Computed values

Compound	Space group	Method	Mean net atomic charge of Na from Bader analysis [e]	Mean net atomic charge of Cr from Bader analysis [e]	Mean net atomic charge of As from Bader analysis [e]	Mean net atomic charge of O from Bader analysis [e]
orthorhombic NaCrAsO	Pmma, orthorhombic	DFT (r2SCAN)	0.84	1.36	-0.99	-1.22